Simulation summary

Sn5SiGe4 (Cm)
functional: r2SCAN
near-Fermi-level density of states (DOS, window half-width ≈ 0.4 eV): 0.074 states/eV per atom
formation energy referenced to the Cm phases of SnGe and SnSi: 3.160 meV atom⁻¹

MgGa5 (C2/m)
functional: r2SCAN
near-Fermi-level density of states (DOS, window half-width ≈ 0.4 eV): 0.346 states/eV per atom

monoclinic Ag₈Zn₂Ga (#12)
functional: LDA
near-Fermi-level density of states (DOS, window half-width ≈ 0.4 eV): 0.269 states/eV per atom

trigonal ordered Sn₀.₂₅Si₀.₇₅ (#156), Al_Sn (site 2 of 2), site fraction 1/8
functional: r2SCAN
near-Fermi-level density of states (DOS, window half-width ≈ 0.4 eV): 0.092 states/eV per atom

Zr12In3Ga (P4/mmm), neutral In vacancy (site 2 of 2), 32-atom cell
functional: HSE06
near-Fermi-level density of states (DOS, window half-width ≈ 0.4 eV): 0.768 states/eV per atom

monoclinic Mg₈YAg₄ (#12), Zn_Mg (12-fold site), site fraction 1/16
functional: r2SCAN
near-Fermi-level density of states (DOS, window half-width ≈ 0.4 eV): 0.452 states/eV per atom

rhombohedral B₃N₂As (#155), O_N (site 2 of 2), 6.25% O doping
functional: rVV10
near-Fermi-level density of states (DOS, window half-width ≈ 0.4 eV): 0.136 states/eV per atom

tetragonal Ti₂RhCuAl₈ (#123)
functional: HSE06
near-Fermi-level density of states (DOS, window half-width ≈ 0.4 eV): 0.380 states/eV per atom